rev-vdW-DF2 gives atomic H on the (211) facet of Ir precovered with 2.2 MeCp ligands per square nanometre (slab area 1.82 × 10⁻¹⁴ cm² per cell) (remark: this method missed its lab check on clean surfaces; the clean surface's cell may differ in width) an adsorption energy relative to that on the clean surface (positive = destabilized) of 0.20 eV.

ωB97M-V//ωB97X-D3(BJ) gives the gas-phase protolysis SiHCl(OH)2 + H2O → SiH(OH)3 + HCl a molar reaction enthalpy Δ_rH at T = 298 K of -10.4 kJ/mol, a Gibbs free energy change for the reaction at 100 °C and 1 bar of -7.7 kJ/mol, a Gibbs free energy change for the reaction at 200 °C and 1 bar of -7.1 kJ/mol, a Gibbs free energy change for the reaction at 300 °C and 1 bar of -6.5 kJ/mol and a Gibbs free energy change for the reaction at 400 °C and 1 bar of -6.1 kJ/mol.